Calculations on an O atom (bonded to 2 Ga and 1 Zn; to 1 In, 1 Ga and 1 Zn without the defect; 2.60 Å from the defect) at interstitial H (charge -1; as H on metal; nearest metals Zn at 1.8 Å, In at 1.9 Å, Ga at 2.9 Å, Zn at 2.9 Å and In at 3.1 Å) in amorphous oxide with a metal composition of In:Ga:Zn = 1:4:1 with HSE06 on r²SCAN geometries (remark: such values missed their lab check; a learned potential made the glass; usually not the lowest form at this charge; the sign means little, as η is near 1) yield a C_Q (e²qQ/h) of ¹⁷O of 4.91 MHz. With r²SCAN with HSE06 band edges, we obtain for a palladium substitutional on germanium (Pd_Ge) in rutile germanium oxide (remark: less sure for a partly filled d or f shell; the host's gap may be too narrow) an E(-/0) - E_VBM of 3.27 eV and an E_CBM - E(-/0) of 0.48 eV. With r²SCAN-D4//ωB97X-D3(BJ), we obtain for gas-phase Ir(Me-amd)(CO)2 + Cl -> Ir(CH3NC(CH3)NCH2)(CO)2 + HCl (Me-amd: N,N'-dimethylacetamidinate) (remark: the same calculation in ωB97M-V missed its lab check on transition metals' reaction enthalpies) a reaction enthalpy ΔHr (298 K) of -81.3 kJ mol⁻¹. Calculations on the oxidation of the Ge–Ge bond in the germanium cluster model GeH2(GeH3)–GeH3 by peracetic acid in aqueous solution (3 additional explicit water molecules, 1 M etchant, single-step oxidation) with ωB97M-V/C-PCM//B3LYP-D4 (remark: this method missed its lab check; probably too high, as this functional overestimates saddles with a long O-O bond; ωB97M-V's barriers for Ge and SiGe are far above those from measured etch rates) yield a lg(k/s⁻¹) per bond from Eyring theory at 25 °C and c(etchant) = 1 mol/L of -15.4. Calculations on Cl + RhH(PF3)4 → HCl + Rh(PF3)4 (abstraction, gas phase) with r²SCAN-D4//ωB97X-D3(BJ) (remark: the same calculation in ωB97M-V missed its lab check on transition metals' reaction enthalpies) yield a reaction enthalpy ΔHr (298 K) of -113.8 kJ mol⁻¹. With DD-r²SCAN, we obtain for Sb on In's site in zinc-blende InP (F-43m) (in its lowest form at each charge) an elastic dipole P at charge +2, Fermi level at the valence band maximum, with Pij = P δij (positive for expansion of the host) of 2.6 eV. Calculations on the surface reaction HCOOH(ads) → HCO(ads) + OH(ads) on C6H6-covered Mo(110) (1.7 C6H6 per nm²) (supercell area of 1.75 nm²) with RPBE//rev-vdW-DF2 yield a forward activation barrier from the adsorbed reactant of 0.20 eV and an activation energy of the reverse reaction from the separately adsorbed products of 1.41 eV. With B3LYP-D4/C-PCM, we obtain for the third transition state in the aqueous oxidation of the Ge-Si bond of Ge(OH)2-Si on an edge of a ten-atom cage cut from silicon and capped with H, as on a (100) face, with Si elsewhere (a cluster model of SiGe) by H2O2 (3 further explicit waters, etchant at 1 mol/L, multistep oxidation; at this point: Ge-O forms, O-O breaks and 2 H transfers) a Ge–Si_LG distance (LG: leaving group) of 2.864 Å, an absolute value of the imaginary frequency of 360 1/cm, a bond-forming Ge–O distance of 2.518 Å and a bond angle between the attacking and departing groups of 37 °. Calculations on Hf(C7H4O3)(H2O)6²⁺ (aq) (square antiprismatic, singlet, ligand bound by 1 carboxyl O and 1 phenolic O; ligand, in any protonation state: salicylate) with B3LYP-D4/C-PCM with 12 explicit outer waters yield a mean Hf–O(phenolic) bond length of 2.084 Å, an average bond distance between Hf and the carboxyl O of the ligand of 2.148 Å, an average Hf–O distance to the coordinated water molecules of 2.268 Å, a number of H-bonds donated to outer-shell waters of 12 and a number of H-bonds accepted from outer-shell waters of 3. Calculations on the gas-phase abstraction Ru(CH2CHCH2)2(cod) + H → Ru(cyclo[CH2CH2CHCHCH2CHCHCH])(CH2CHCH2)2 + H2 (cod: 1,5-cyclooctadiene) with transition-state theory with Eckart tunneling on PW6B95-D3(BJ)//ωB97X-D3(BJ) (remark: not checked against measurements) yield a log10 rate constant (cm3 molecule-1 s-1, 100 °C, high-P limit) of -11.4, a log10 rate constant (cm3 molecule-1 s-1, 200 °C, high-P limit) of -11.2, a log10 rate constant (cm3 molecule-1 s-1, 300 °C, high-P limit) of -11.0 and a log10 rate constant (cm3 molecule-1 s-1, 400 °C, high-P limit) of -10.9. Calculations on cubic cobalt disilicide (Fm-3m) (fluorite structure, (110)[001] shear, other stress components relaxed) with r²SCAN (remark: past the first instability in r2SCAN) yield a length of the most stretched Si–Si bond at 14% shear strain of 2.896 Å. Calculations on a Zn atom (bonded to 4 O; 2.91 Å from the defect) at an O vacancy holding one H (charge +1; as H on metal; the missing O was bonded to 2 In and 2 Zn; nearest metals Zn at 2.0 Å, In at 2.3 Å, In at 2.3 Å, Zn at 3.0 Å and Zn at 3.1 Å) in amorphous In-Ga-Zn oxide (In:Ga:Zn = 2:1:3) with r²SCAN (remark: not checked against measurements; a learned potential made the glass; without the cell's charged background, about 0.2 eV higher per unit of positive charge; with the core hole its sign may differ) yield a Zn 1s BE shift (initial state only) vs. mean Zn BE of the defect-free film of 0.32 eV and an initial-state Zn 1s core-level binding energy shift relative to the same atom in the defect-free structure of 0.10 eV.